Cs2LiAlCl6 (space group P-3m1) | HSE06 | cell length a 7.319 Å | unit-cell edge length c 6.100 Å
Li2TlI3 (space group P-4m2) | HSE06 | cell length a 4.385 Å | unit-cell edge length c 10.88 Å | volumetric mass density 4.753 g cm⁻³ | average nearest-neighbour interatomic distance 2.923 Å | average distance between I and its 2 nearest neighbours 2.773 Å